Computed values

formula; case; theory; remark; stretching force constant between C and As (the 4 nearest As) [eV/Å²]
GaAs; C substitutional on Ga (C_Ga), in the q = -1 charge state; HSE; "from a small supercell, whose images affect the defect strongly; the force constants are rough"; 3.1